Computed values

## 180° (010) wall between ferroelectric domains of Pca21 orthorhombic HfO2, Pbca-like wall (tetragonal pattern reversed, polar layers in register), -2% biaxial strain across the polar axis
HSE06 on r²SCAN+rVV10 geometries results
remark: not checked against measurements
computed band gap (of a single domain, on the supercell's k-mesh): 6.1 eV
computed band gap (with the walls, on the supercell's k-mesh): 6.0 eV
valence band edge relative to a single domain's: -0.02 eV
conduction band edge relative to a single domain's: -0.09 eV